First-principles data

Q: What does HSE06-D3(BJ)//r2SCAN+rVV10 give for the etch reaction ZrF4(s) + 3 HCOOH(g) → ZrF(HCOO)3(g) + 3 HF(g) of ZrF4 bulk phase (C2/c) (remark: only r2SCAN+rVV10 has a lab check's verdict)?
A: The overall reaction energy per atom removed is 2.89 eV.

Q: What does RPBE//r2SCAN+rVV10 give for the etch reaction HfF4(s) + 3 CH3COOH(g) → HfF(CH3COO)3(g) + 3 HF(g) of HfF4 bulk phase (C2/c) (remark: only r2SCAN+rVV10 has a lab check's verdict)?
A: The overall reaction energy per atom removed is 1.42 eV.

Task: estimate the ωB97M-V//r2SCAN+rVV10 result for the reaction Al* + 3 F* + HNMe2(g) → Al vacancy + AlF2(NMe2)(g) + HF(g) at a top Al atom (originally bonded to 5 F) on α-AlF3(01-12) at its fivefold site (1.92 nm² cell) (remark: r2SCAN+rVV10 missed its lab check on which materials etch).
Answer: overall reaction energy per atom removed 6.33 eV

Task: estimate the rev-vdW-DF2//r2SCAN+rVV10 result for the reaction La* + 3 F* + 3 Hhfac(g) → La vacancy + La(hfac)3(g) + 3 HF(g) at a top La atom (originally bonded to 9 F) on LaF3(0001) facet (1.33 nm² surface cell) (remark: r2SCAN+rVV10 missed its lab check on which materials etch).
Answer: overall reaction energy per atom removed 4.36 eV

Q: What does r2SCAN+rVV10 give for the reaction Al* + 3 F* + 2 C2H6(g) → Al vacancy + AlF(C2H5)2(g) + 2 HF(g) at a top Al atom (originally bonded to 3 F and 3 O) on surface-fluorinated α-Al2O3(0001), 10.2 F nm⁻² (on a reconstructed surface, cell area 1.37 nm²) (remark: this method missed its lab check on which materials etch; the starting site has a lower form; the surface has many rebuilt forms, and lower ones may exist)?
A: The overall reaction energy per atom removed is 8.74 eV.

Task: estimate the RPBE//r2SCAN+rVV10 result for the etch reaction ZnF2(s) + 2 Hhfac(g) → Zn(hfac)2(g) + 2 HF(g) of bulk ZnF2 (P42/mnm) (remark: only r2SCAN+rVV10 has a lab check's verdict; a structure isn't fully relaxed).
Answer: overall reaction energy per atom removed 0.55 eV

Q: What does RPBE//r2SCAN+rVV10 give for the reaction Sc* + 3 F* + 3 CH4(g) → Sc vacancy + Sc(CH3)3(g) + 3 HF(g) at a top Sc atom (originally bonded to 6 F) on ScF3(100) (6-fold coordinated site) (1.62 nm² surface cell) (remark: r2SCAN+rVV10 missed its lab check on which materials etch; includes a rearrangement of the surface; the vacancy's form may be peculiar to r2SCAN+rVV10)?
A: The overall reaction energy per atom removed is 12.11 eV.

Q: What does HSE06-D3(BJ)//r2SCAN+rVV10 give for the reaction Hf* + 4 Cl* + 3 HCOOH(g) → Hf vacancy + HfCl(HCOO)3(g) + 3 HCl(g) at a top Hf atom (originally bonded to 4 O and 3 Cl) on chlorinated m-HfO2(-111) with 9.2 Cl/nm² (1.31 nm² surface cell) (remark: r2SCAN+rVV10 missed its lab check on which materials etch; includes the strain of a crowded layer; may include a rearrangement of the surface)?
A: The overall reaction energy per atom removed is 2.03 eV.

Q: What does HSE06-D3(BJ)//r2SCAN+rVV10 give for the etch reaction 1/2 Ga2O3(s) + 3 HCl(g) + 2 NH3(g) → GaCl3(NH3)2(g) + 1.5 H2O(g) of Ga2O3 bulk phase (C2/m) (remark: only r2SCAN+rVV10 has a lab check's verdict)?
A: The overall reaction energy per atom removed is -2.20 eV.

Q: What does rev-vdW-DF2//r2SCAN+rVV10 give for the reaction Ru* + 3 CO(g) → Ru(CO)3(g) at the added Ru atom (originally bonded to 3 Ru) on Ru(0001) (one adatom) (1.57 nm² surface cell) (remark: not checked against measurements; its electronic state is in doubt)?
A: The overall reaction energy per atom removed is -1.75 eV.

Task: estimate the RPBE//r2SCAN+rVV10 result for the reaction Zr* + 4 F* + 3 CH4(g) → Zr vacancy + ZrF(CH3)3(g) + 3 HF(g) at a top Zr atom (originally bonded to 6 F) on a-ZrF4 (1.39 nm² surface cell) (remark: r2SCAN+rVV10 missed its lab check on which materials etch; one site of one small amorphous model).
Answer: overall reaction energy per atom removed 8.59 eV

Q: What does r2SCAN+rVV10 give for the reaction Sn* + 4 F* + 4 Al(CH3)3(g) → Sn vacancy + Sn(CH3)4(g) + 4 AlF(CH3)2(g) at a top Sn atom (originally bonded to 6 F) on SnF4(001) facet (1.65 nm² surface cell) (remark: this method missed its lab check on which materials etch)?
A: The overall reaction energy per atom removed is -0.78 eV.

Task: estimate the r2SCAN+rVV10 result for the reaction Zn* + 2 F* + iPrOH(g) → Zn vacancy + ZnF(OiPr)(g) + HF(g) at a top Zn atom (originally bonded to 4 F and 1 O) on surface-fluorinated wurtzite ZnO(10-10), θ(F) = 11.9 nm⁻² (1.34 nm² surface cell) (remark: this method missed its lab check on which materials etch; the surface is metastable, as it has a lower form).
Answer: overall reaction energy per atom removed 3.03 eV

Task: estimate the ωB97M-V//r2SCAN+rVV10 result for the etch reaction YF3(s) + 2 HCl(g) → YFCl2(g) + 2 HF(g) of bulk YF3 (Pnma) (remark: only r2SCAN+rVV10 has a lab check's verdict).
Answer: overall reaction energy per atom removed 4.85 eV

Task: estimate the ωB97M-V//r2SCAN+rVV10 result for the reaction Ga* + 3 F* + 2 H(Me2amd)(g) → Ga vacancy + GaF(Me2amd)2(g) + 2 HF(g) (Me2amd = N,N'-dimethylacetamidinate) at a top Ga atom (originally bonded to 5 F) on fivefold site on the (01-12) surface of GaF3 (2.01 nm² surface cell) (remark: r2SCAN+rVV10 missed its lab check on which materials etch).
Answer: overall reaction energy per atom removed 4.10 eV

Task: estimate the RPBE//r2SCAN+rVV10 result for the reaction Hf* + 4 F* + 2 Ga(NMe2)3(g) → Hf vacancy + HfF2(NMe2)2(g) + 2 GaF(NMe2)2(g) at a top Hf atom (originally bonded to already come out onto the surface, 6.3 Å from its site, and has 6 F) on fluorinated monoclinic HfO2(-111) surface at a F coverage of 18.3 nm⁻² (on a reconstructed surface, cell area 1.31 nm²) (remark: r2SCAN+rVV10 missed its lab check on which materials etch; the surface has many rebuilt forms, and lower ones may exist; the surface is metastable, as it has a lower form).
Answer: overall reaction energy per atom removed 1.65 eV

Task: estimate the HSE06-D3(BJ)//r2SCAN+rVV10 result for the etch reaction MgCl2(s) + N2H4(g) → MgCl2(N2H4)(g) of bulk MgCl2 (R-3m) (remark: only r2SCAN+rVV10 has a lab check's verdict).
Answer: overall reaction energy per atom removed 1.43 eV

Q: What does ωB97M-V//r2SCAN+rVV10 give for the etch reaction SnO2(s) + 4 CH3OH(g) → Sn(OCH3)4(g) + 2 H2O(g) of SnO2 bulk phase (P42/mnm) (remark: only r2SCAN+rVV10 has a lab check's verdict)?
A: The overall reaction energy per atom removed is 2.17 eV.

Task: estimate the rev-vdW-DF2//r2SCAN+rVV10 result for the reaction Cu* + 2 Cl* + CH4(g) → Cu vacancy + CuCl(CH3)(g) + HCl(g) at a top Cu atom (originally bonded to 4 Cl) on CuCl2(001) facet (1.67 nm² surface cell) (remark: r2SCAN+rVV10 missed its lab check on which materials etch; a lower magnetic state may exist; its electronic state is in doubt).
Answer: overall reaction energy per atom removed 4.21 eV

Q: What does rev-vdW-DF2//r2SCAN+rVV10 give for the reaction In* + 3 F* + 2 NH3(g) → In vacancy + InF3(NH3)2(g) at a top In atom (originally bonded to 3 O and 3 F) on fluorinated bixbyite In2O3(111) with 3.4 F/nm² (1.78 nm² surface cell) (remark: not checked against measurements)?
A: The overall reaction energy per atom removed is 3.09 eV.